Calculations on Si-site Co (Co_{Si}) in 4H-silicon carbide (P63mc) (polytype 4H, h site of the Si sublattice, defect charge +1) with r2SCAN + T-matrix (remark: not checked against measurements; the defect's scattering is probably a little low; a weak resonance can come from the cell's size) yield a resonance frequency for phonon scattering of 6.6 THz.